Calculated properties

* RbBeInF4 (space group P21/m): r²SCAN shifted to the HSE06 gap RI at 589 nm (46° from the c axis) 1.62, principal refractive index at 589 nm (21° from a) 1.70, refractive index along the b axis at 589 nm 1.82
* Sn<sub>3</sub>CaBr<sub>8</sub> (space group R-3m, No. 166): r²SCAN+rVV10 mean net atomic charge of Ca from Bader analysis 1.56 e, mean net atomic charge of Sn from Bader analysis 1.19 e, mean net atomic charge of Br from Bader analysis -0.64 e
* Al<sub>3</sub>Ir<sub>2</sub>NiTi<sub>2</sub>Hf (space group Amm2, No. 38): r2SCAN imaginary part of the interband dielectric function at 3 eV 21, imaginary part of the interband dielectric function at 5 eV 9.9
* MgCo2S4 (space group Fd-3m): r2SCAN distance between the nearest cobalt and sulfur atoms 2.28 Å, distance between the nearest magnesium and sulfur atoms 2.41 Å
* PtIr (space group P4/nmm, No. 129): r2SCAN color coordinate L* 90, CIELAB red-green coordinate a* 0.00, CIE 1976 b* coordinate 2, CIELAB chroma 2
* Ba3Ga2Al2 (space group Immm): r2SCAN distance between the nearest gallium and aluminum atoms 2.59 Å, distance between the nearest barium and aluminum atoms 3.52 Å, distance between the nearest barium and gallium atoms 3.61 Å
* KNaGdNbO5 (space group P4/nmm): r2SCAN total magnetic moment per atom 0.78 μ_B/atom
* Ni<sub>3</sub>Ta<sub>2</sub>B<sub>2</sub> (space group Cmmm, No. 65): r2SCAN plasma frequency ω<sub>p</sub> 3.35 eV, r.m.s. Fermi speed 3.34 ×10⁵ m/s, electrical resistivity times electron MFP 15.8 ×10⁻¹⁶ Ω m², ħω_p,min 1.91 eV, maximum plasma frequency 4.17 eV, product of resistivity and electron mean free path along the most favourable axis 10.6 ×10⁻¹⁶ Ω m²
* Ba3Ga2Al4 (space group C2/m): r2SCAN formation energy from the elements -0.36 eV/atom
* OsRuTb<sub>2</sub>P<sub>2</sub>O<sub>2</sub> (space group P-4m2, No. 115): HSE06 (remark: 4f levels left out) theoretical E<sub>gap</sub> 0.00 eV
* Li<sub>3</sub>Si<sub>9</sub>B<sub>36</sub>C (space group R3m, No. 160): r2SCAN imaginary part of the interband dielectric function at 0.5 eV 21, imaginary part of the interband dielectric function at 0.75 eV 11, imaginary part of the interband dielectric function at 1 eV 7.7, imaginary part of the interband dielectric function at 1.25 eV 4.4, imaginary part of the interband dielectric function at 1.5 eV 2.9, imaginary part of the interband dielectric function at 2 eV 2.0
* NiMg<sub>5</sub>O<sub>6</sub> (space group C2/m, No. 12): r²SCAN+U elastic stiffness constant C<sub>44</sub> 123 GPa, elastic stiffness constant C<sub>55</sub> 123 GPa, elastic stiffness constant C<sub>66</sub> 134 GPa, elastic stiffness constant C<sub>15</sub> 14.7 GPa, elastic stiffness constant C<sub>25</sub> -15.0 GPa, elastic stiffness constant C<sub>35</sub> 0.0 GPa
* Mn<sub>2</sub>MgO<sub>4</sub> (space group I4<sub>1</sub>/amd, No. 141): r²SCAN+U formation energy from the elements -2.33 eV/atom
* LuAuAl (space group P-62m): r2SCAN unscreened free-electron (Drude) plasma energy 4.03 eV, minimum Drude plasma frequency over polarization directions 3.43 eV, position of the lowest plasmon resonance 14.97 eV, quasi-static Q<sub>LSPR</sub> (−ε<sub>1</sub>/ε<sub>2</sub>) at 633 nm 0.10, absorptance averaged over the solar spectrum in the opaque limit 43 %, luminous transmittance T<sub>lum</sub> for a 10 nm thin film 24 %
* PbLi<sub>3</sub> (space group Fm-3m, No. 225): r2SCAN mean net atomic charge of Li from Bader analysis 0.85 e, mean net atomic charge of Pb from Bader analysis -2.54 e
* Au<sub>4</sub>ZrMg<sub>5</sub> (space group P4/mmm, No. 123): r2SCAN bulk modulus B<sub>0</sub> 85 GPa
* Zr3RhIr2Zn3 (space group P-62m): r2SCAN electric field gradient (EFG) V<sub>zz</sub> at zirconium nuclei -5.40 ×10²¹ V/m², zirconium electric field gradient (EFG) asymmetry parameter 0.82, magnitude of C<sub>Q</sub>(Zr) 23.0 MHz, position of the highest-frequency peak in the zirconium NQR spectrum 6.26 MHz, electric field gradient (EFG) V<sub>zz</sub> at rhodium nuclei 4.75 ×10²¹ V/m², rhodium electric field gradient (EFG) asymmetry parameter 0.00
* ordered Ga<sub>0.5</sub>Al<sub>0.5</sub>Te (space group P-6m2, No. 187): GW (G₀W₀@r²SCAN) theoretical direct band gap 2.09 eV, quasi-particle pole strength at the valence band top 0.78, renormalisation factor Z at the conduction-band minimum 0.79, theoretical band gap with SOC 1.45 eV, theoretical smallest direct gap including spin–orbit coupling (SOC) 2.01 eV
* Cu(NH3)2Br (space group C2/c): r²SCAN+rVV10 modulus of rigidity 5.7 GPa, E-modulus 15.4 GPa, Poisson's ratio 0.34, calculated density 2.71 g/cm³, bulk modulus 15.0 GPa, elastic anisotropy index Aᵁ 2.8
* Bi<sub>2</sub>ZnTi<sub>5</sub> (space group I4/mcm, No. 140): r2SCAN modulus of rigidity 60.6 GPa, E-modulus 152 GPa, Poisson's ratio 0.25, calculated density 8.07 g/cm³, bulk modulus 101 GPa, elastic anisotropy index Aᵁ 0.06
* CuRhFe<sub>2</sub> (space group P4/mmm, No. 123): r2SCAN total magnetic moment per atom 1.74 μ_B/atom
* ordered SrTe<sub>0.5</sub>Se<sub>0.5</sub> (space group P4/mmm, No. 123): r²SCAN+rVV10 energy separation between the two highest valence bands 0.00 eV
* Pt<sub>7</sub>ScCa<sub>2</sub>Si<sub>3</sub> (space group I-4m2, No. 119): r2SCAN mean net atomic charge of Ca from Bader analysis 1.45 e, mean net atomic charge of Sc from Bader analysis 1.74 e, mean net atomic charge of Pt from Bader analysis -1.18 e, mean net atomic charge of Si from Bader analysis 1.20 e
* Rh<sub>4</sub>La<sub>8</sub>Ca (space group C2/m, No. 12): r2SCAN (remark: metallic, and in good metals electrons carry most of the heat) K/μ 2.53, speed of sound (longitudinal) 2.88 km/s, shear wave velocity 1.46 km/s, average elastic wave velocity v<sub>m</sub> 1.64 km/s, Debye temperature (Θ<sub>D</sub>) 150 K, lower limit of lattice thermal conductivity 0.31 W/(m K)